Simulation summary

Formula  Symmetry  Functional  Result
In₂ZnSc₃  P4/mmm  r2SCAN  Sc 3d PDOS per atom integrated over occupied states 2.0; band center ε_3d − E_F of occupied Sc states -1.60 eV; Zn 3d PDOS per atom integrated over occupied states 9.9; band center ε_3d − E_F of occupied Zn states -7.40 eV; In 5s PDOS per atom integrated over occupied states 1.2; band center ε_5s − E_F of occupied In states -6.03 eV
BiIn2SbTe4  P2/m  r2SCAN+rVV10  In 5p PDOS per atom integrated over occupied states 1.4; Sb 5s PDOS per atom integrated over occupied states 1.9; band center ε_5s − E_F of occupied Sb states -9.39 eV; Sb 5p PDOS per atom integrated over occupied states 2.8; band center ε_5p − E_F of occupied Sb states -4.04 eV; Te 5s PDOS per atom integrated over occupied states 1.8